Simulation summary

mBEEF predicts that tetragonal NiMnFe (space group I4mm) (lattice parameters set to FePdNi values) has a density of states within about 0.2 eV of the Fermi level of 0.361 states/eV per atom, a mean Fermi velocity of 5.596 10⁵ m/s, a spin polarisation near the Fermi level of -17.64 % and a largest spin moment on one atom of 3.682 μB. HSE06 hybrid DFT predicts that MoCu6Al (space group P4/mmm) (on the lattice of MoNi6Al) has a density of states within about 0.2 eV of the Fermi level of 0.402 states/eV per atom. MS1 gives Zr2TaB6 (space group P6/mmm) a density of states within about 0.2 eV of the Fermi level of 0.198 states/eV per atom. DFT-LDA gives rhombohedral ZnCuEu2 (space group R3m) a density of states within about 0.2 eV of the Fermi level of 1.216 states/eV per atom, a mean Fermi velocity of 2.465 10⁵ m/s, a spin polarisation near the Fermi level of 37.18 % and a largest spin moment on one atom of 6.787 μB. r2SCAN meta-GGA gives monoclinic PtTa5 (space group C2/m) ((100)-plane biaxial strain: -0.75%) a density of states within about 0.2 eV of the Fermi level of 0.586 states/eV per atom, an energy relative to the unstrained cell of 1.813 meV/atom and a mean in-plane stress, positive in tension of -2.314 GPa. r2SCAN meta-GGA gives Hf3TaCN3 (space group Pmmm) a density of states within about 0.2 eV of the Fermi level of 0.299 states/eV per atom. WC predicts that orthorhombic InGa2Ca2 (space group Immm) has a density of states within about 0.2 eV of the Fermi level of 0.631 states/eV per atom. r2SCAN meta-GGA predicts that tetragonal CdRhIrTi (space group I-4m2) (lattice parameters set to TiIrRhIn values) has a density of states within about 0.2 eV of the Fermi level of 0.407 states/eV per atom and a mean Fermi velocity of 5.944 10⁵ m/s. MS2 gives rhombohedral SnNi3Ca2 (space group R-3m) a density of states within about 0.2 eV of the Fermi level of 0.571 states/eV per atom. DFT (PBEsol) gives Sr2TiRuO6 (space group I4/m) a density of states within about 0.2 eV of the Fermi level of 0.285 states/eV per atom, a spin polarisation near the Fermi level of -47.50 % and a largest spin moment on one atom of 1.133 μB. HSE12s gives Ni2AuGa (space group P4/mmm) (+2.4% biaxial strain in the (001) plane) a density of states within about 0.2 eV of the Fermi level of 0.199 states/eV per atom, a mean Fermi velocity of 5.340 10⁵ m/s, an energy relative to the unstrained cell of 7.089 meV/atom and a mean in-plane stress, positive in tension of 3.377 GPa. r²SCAN+D3(BJ) gives Sb4Te3 (space group R-3m) (at 1.5 GPa) a density of states within about 0.2 eV of the Fermi level of 0.083 states/eV per atom.